O diffusion along the coincidence interface of Ir(111) with O-terminated α-quartz SiO2(0001), 13:4 coincidence cell, rotation angle 13.9°, SiO2 strained by -0.4% and -0.4% | PBEsol (remark: the same calculation in r2SCAN missed its lab check; an idealized interface) | energy of O in the substitutional position above its ground-state configuration there 0.06 eV
O diffusion along the coincidence interface of Ru(0001) with TiN(001), 16:11 coincidence cell, rotation angle 4.3°, TiN strained by 3.1% and -0.2% | RPBE (remark: the same calculation in r2SCAN missed its lab check; an idealized interface) | energy of O in the substitutional position above its ground-state configuration there 0.00 eV | energy of interstitial O above the most favourable O configuration there 0.26 eV
O diffusion along the Σ5 (210)[001] symmetric tilt grain boundary in fcc Au | PBEsol (remark: the same calculation in r2SCAN missed its lab check) | energy of O in the substitutional position above its ground-state configuration there 0.05 eV | energy of interstitial O above the most favourable O configuration there 0.00 eV
O diffusion along the bcc Nb Σ3[1-10](112) STGB | RPBE (remark: the same calculation in r2SCAN missed its lab check) | energy of O in the substitutional position above its ground-state configuration there 1.88 eV | energy of interstitial O above the most favourable O configuration there 0.00 eV